bare anatase TiO2(101), F atom (in C4F6; bonded to C, and to Ti of the surface; F-C 1.32 Å, F-surface Ti 2.55 Å) of reacted hexafluorobutadiene (rearranged), coverage 0.86 per nm²
functional: r2SCAN ΔSCF on r2SCAN+rVV10 geometries
remark: its lab check passed, but had no case like this; other products may be lower
F 1s binding energy (referenced to the vacuum level of the adsorbate-free surface, calibrated to one measured line): 694.35 eV